DFT results

Task: estimate the r²SCAN result for PtRh4Mn5 (R-3m).
Answer: formation energy per atom -0.50 eV atom⁻¹